PET-OMat-S+D3(BJ) (machine-learned potential) gives a two-dimensional structure of silicon disulfide (space group No. 137) (number of layers: 3) an energy of cleavage of 0.32 J m-2.
SevenNet-0 (machine-learned potential) predicts that a Cl atom occupying a S lattice site (next to 3 Re) in SnReS4 (space group No. 187) (1 out of 16) (remark: doubtful: it includes the strain energy of another functional's geometry) has a ΔE_sub of -0.10 eV.